Calculated properties

formula  method  remark  result
Ca₂Si(001)/Ca₂Ge(001) interface  r²SCAN+rVV10  -  work of separation 1.67 J/m²; shortest distance across 2.97 Å; interface dipole -0.0433 eV
NiSi₂(111)/TaNi₂(110) interface  r²SCAN+rVV10  -  work of separation 3.67 J/m²; shortest distance across 2.26 Å; contact potential -0.131 eV
Ac(100)/cubic TaN(100) interface  r²SCAN+rVV10  -  work of separation 1.77 J/m²; shortest distance across 2.62 Å; contact potential -0.374 eV
bilayer SbAsO4  r²SCAN+rVV10  -  work of separation 0.435 J/m²; shear stiffness 37.8 GPa/nm; gap between the layers' outermost nuclei 1.94 Å
TiIr₃(110)/GaSb(110) interface, lattice match 2  r²SCAN+rVV10  this method failed a lab check: work of separation  work of separation 2.92 J/m²
Cr₂O₃(0001)/hexagonal MoS₂(0001) interface  r²SCAN+rVV10  -  work of separation 0.610 J/m²; shortest distance across 2.56 Å; interface dipole -0.448 eV
TiRu(111)/hexagonal CdS(0001)A interface, lattice match 3  r²SCAN+rVV10  this method failed a lab check: work of separation  work of separation 2.50 J/m²
WSi₂(001)/Hf₃AlN(001) interface, lattice match 3  r²SCAN+rVV10  -  work of separation 3.77 J/m²; shortest distance across 2.40 Å; contact potential 0.654 eV
Cmcm Y3Ge4(001) on Pna21 ZnGeN2(010)  r²SCAN+rVV10  this method failed a lab check: work of separation  work of separation 2.16 J/m²
I4/mmm BaO2(001) on Fm-3m CdO(100)  r²SCAN+rVV10  -  work of separation 0.599 J/m²; shortest distance across 2.70 Å; interface dipole -0.424 eV
P3121 Te(10-10) on I4/mmm K2HgO2(001), fit 2  r²SCAN+rVV10  -  work of separation 0.220 J/m²; shortest distance across 3.11 Å; interface dipole 1.12 eV
Au(111)/Cs₂PtCl₆(111) interface, lattice match 2  r²SCAN+rVV10  this method failed a lab check: work of separation  work of separation 0.410 J/m²